Computed values

the N_O defect in a-In-Ga-Zn-O with a cation ratio of In:Ga:Zn = 2:1:1 (O position with first-shell Zn at 1.92, 2.02 Å and In at 2.09, 2.15 Å in the undefected host, EF at the CB minimum, (1/2)N2 and (1/2)O2 as energy references) was studied in DD-PBE0 (remark: a learned potential made the glass; not checked against measurements, and a related check on crystals missed; one site in one model), where its E_f (q = +1) equals 5.81 eV and its E_f (q = -1) equals 3.36 eV.